Si-Si oxidation in the Si(SiH3)(OH)2-SiH3 silicon cluster model by H2O2(aq), reactants plus 2 explicit H2O, etchant conc. 1 M, multistep oxidative route
functional: ωB97M-V/C-PCM//B3LYP-D4
remark: this method missed its lab check; the change with temperature is unreliable
log10 of the per-bond transition state theory rate in s⁻¹ at 80 °C in 1 M etchant: -2.2

a-InZnO (In:Zn = 5:1), O atom (neighbours Zn at 2.00 Å (which has 5 O), Zn at 2.02 Å (4 O), Zn at 2.16 Å (5 O), In at 2.18 Å (5 O); 2.75 Å from the defect) at an O vacancy (charge 0; the missing O was bonded to 3 In; nearest metals In at 1.8 Å, In at 1.9 Å, In at 2.2 Å, Zn at 3.4 Å and Zn at 3.5 Å), 1 eV smearing, energy calibration from the experimental ZnO peak position
functional: LAK with a full core hole on r2SCAN geometries
remark: such values missed their lab check; a learned potential made the glass; it may ionize in a larger cell; includes a lasting rearrangement of the glass
oxygen K-edge XAS onset (0.25 Mb cross-section threshold): 531.44 eV
O K-edge XAS centroid (528–548 eV): 538.24 eV
O K-edge XANES peak energy (peak 1 of 3): 534.3 eV
energy of the 2nd of 3 peaks in the O K-edge XANES: 537.5 eV
energy position of peak 3 of 3 in the O K-edge absorption spectrum: 541.5 eV

HCOOH* → HCO* + OH* on Mo(321) precovered with 10.8 F atoms/nm², simulation cell of 1.11 nm² in the surface plane
functional: harmonic transition-state theory on r2SCAN+rVV10//rev-vdW-DF2
remark: the same calculation in rev-vdW-DF2 missed its lab check on clean surfaces' barriers
log10 of the forward rate constant in s⁻¹ at 200 °C: 8.5
log10 of the forward rate constant in s⁻¹ at 300 °C: 9.1
log10 of the forward rate constant in s⁻¹ at 400 °C: 9.5

tantalum in place of an tungsten atom in amorphous Ni55W45, averaged over sites
functional: DFT (r2SCAN)
remark: not checked against measurements; a learned potential made the glass; only 1 site gave a value
energy of substitution with Ta and W chemical potentials taken from the bulk elements: -0.62 eV

monolayer CuLaP2S6 with a CuInP2S6-type structure, homogeneous polarization reversal with the lattice held fixed
functional: DFT (LDA)
remark: not checked against measurements
polarization reversal barrier: 238.37 meV per 10-atom cell

2H-MoS2 (P63/mmc) with a substitutional Br_S density of 3.7×10²⁰ cm⁻³ (1% of the S sublattice), bulk layered, fixed cell of the undoped crystal (r2SCAN+rVV10), periodic neutral dopants, mirror-only m site, SOC excluded
functional: TASK on r2SCAN+rVV10 geometries
remark: not checked against measurements; another form is close in energy, and other methods may prefer it
lowest majority-spin CBM sublevel shift (doped minus undoped): -0.103 eV
percentage spectral weight in the lowest-lying majority-spin level of the split conduction band bottom: 15 %
energy shift upon doping of the second-lowest majority-spin level of the split conduction band minimum: -0.008 eV
majority-spin weight of the second-lowest level split from the CBM: 64 %
shift on doping of the third-lowest level of the split conduction band edge (majority spin): 0.149 eV
share of spectral weight in the third-lowest sublevel of the split CBM, majority spin: 9 %

Si, S at a substitutional site paired with Pt at a substitutional site, N↑ − N↓ equivalent to 1 μB at q = +1 and 2 μB at q = 0
functional: hybrid DFT (HSE06)
remark: the spin is unsure; the carrier changes its orbital on the way; such barriers missed their lab check, and real ones can be far lower
Marcus barrier for electron capture in charge state +1: 0.22 eV
Marcus hole-capture barrier, q = 0: 0.67 eV

an As vacancy with added H near the interface of Al2O3 on cation-terminated In0.5Ga0.5As(001), 2.0 Å into the In0.5Ga0.5As from interface 1, the upper cation-terminated (001) face of In0.5Ga0.5As against Al2O3
functional: hybrid DFT (HSE06)
remark: one site in one model; the passivant doesn't stay bonded at the defect; its depth differs with its charge
integrated spin density in charge state +4: 0.00 Bohr magnetons
nearest-neighbour distance of the H atom (H–O), q = +4: 1.025 Å
intrinsic atomic orbital charge, H atom, q = +4: 0.39 e

gaseous AlMe2I, name: iododimethylaluminium
functional: binary-encounter-Bethe (BEB) theory on Hartree-Fock orbitals with an ωB97M-V threshold
remark: this method missed its lab check
peak electron-impact TICS: 14.2 Å²

a-InZnO (In:Zn = 1:3), O atom (bonded to 2 In and 2 Zn; 3.11 Å from the defect) at an O vacancy holding two H (charge +2; as one H on metal and a hydroxyl; the missing O was bonded to 1 In and 3 Zn; nearest metals In at 1.9 Å, Zn at 2.2 Å, Zn at 2.2 Å, Zn at 2.3 Å and In at 3.3 Å)
functional: HSE06 on r2SCAN geometries
remark: such values missed their lab check; a learned potential made the glass
¹⁷O quadrupolar coupling constant C_Q: -2.97 MHz

adsorbate-free Ru(0001), band of the C-C stretch of CH3 bonded to C (mixed with the rock of CH3 bonded to C; symmetric N-C stretch of CH bonded to two C and N; the 2nd highest in wavenumber of 4 such; one mode per cell) at the reacting site after the step SiH3(NiPr2) → SiH3* + NiPr2*, lateral cell size 1.0 nm²
functional: DFT-PBEsol
remark: such values missed their lab check in r2SCAN+rVV10; the product may have lower forms
harmonic frequency: 913 cm-1

monoclinic ZrO2 in P21/c, Pb on Zr's site, charge -1, spin 1/2, about C1 symmetry, nucleus: O with 3 Zr at 2.13 to 2.23 Å and 1 Pb at 2.38 Å, 2.38 Å from the atom with the most spin
functional: DD-PBE0 on HSE06 geometries
remark: this charge is never the stable one
isotropic part of the ¹⁷O hyperfine tensor: -31.8 MHz
anisotropic ¹⁷O hyperfine coupling constant b (A∥ = a + 2b): -10.7 MHz
oxygen-17 quadrupole coupling constant (QCC): -0.96 MHz
net spin within the atom's Voronoi cell: 0.071 electrons

α-Al2O3(0001) bearing 15.3 bridging OH per nm² (hydroxylated), reaction OH* + H2O2 → OOH* + H2O (surface group's replacement), periodic cell with a 1.37 nm² cross section
functional: transition-state theory on rev-vdW-DF2//r2SCAN+rVV10
remark: not checked against measurements; a lower path may exist; the product isn't quite the equation's; the products lie above the transition state
lg(k/s⁻¹) for passage over the barrier from the adsorbed state at 100 °C: -23.2
lg(k/s⁻¹) for passage over the barrier from the adsorbed state at 200 °C: -15.4
lg(k/s⁻¹) for passage over the barrier from the adsorbed state at 300 °C: -10.4
lg(k/s⁻¹) for passage over the barrier from the adsorbed state at 400 °C: -6.9

otherwise adsorbate-free GaAs(110) surface, reaction H* + H* → H2(g) (recombinative desorption) at two top atoms that face each other across a trough (Ga-H and As-H), 1.35 nm² slab cell
functional: transition-state theory on HSE06-D3(BJ)//r2SCAN+rVV10
remark: r2SCAN+rVV10 missed its lab check on barriers
log10 of k in 1/s for the activated step at a temperature of 400 °C: 8.0
log10 of k in 1/s for the activated step at a temperature of 550 °C: 8.9
log10 of k in 1/s for the activated step at a temperature of 700 °C: 9.6

InP in F-43m, #216, Cu on In's site at the P core of the Lomer edge dislocation, Burgers vector 1/2⟨110⟩, line along ⟨110⟩, glide plane (001), core structure: 5/7 ring, one defect per 16.7 Å of line
functional: DFT (r2SCAN)
remark: the crystal between the cell's cores is strongly sheared
Cu nearest-neighbour distance at the dislocation core (q = -1): 2.25 Å
net atomic charge of Cu at the dislocation core from Löwdin population analysis, charge state -1: 0.82 e
local magnetic moment of Cu at the dislocation core, charge state -1 (Hirshfeld partitioning): 0.23 Bohr magnetons
lowest-energy site to core center distance (q = -1): 2.4 Å
percentage excess in Voronoi volume, in the pristine core, at its preferred site in charge state -1: -5.1 %

IrSi in Pnma, #62, Ta diffusion via vacancies, at an Ir lattice site with a paired Ir vacancy, cell axes ordered b < a < c
functional: PBEsol on r2SCAN geometries
remark: not checked against measurements
solute–vacancy binding enthalpy at 0 K (positive when the pair is bound): 0.21 eV